Calculated properties

HSE06 hybrid DFT run on monoclinic Ca2Ge3O8(110) surface (space group C2/m, monoclinic), thickness t = 15.4 Å finished: conduction band minimum below the vacuum level = 3.00 eV
optB88-vdW run on hexagonal Sn2Hf6Ge(10-10) surface (space group P-62m, hexagonal), thickness t = 19.6 Å finished: work function φ = 4.21 eV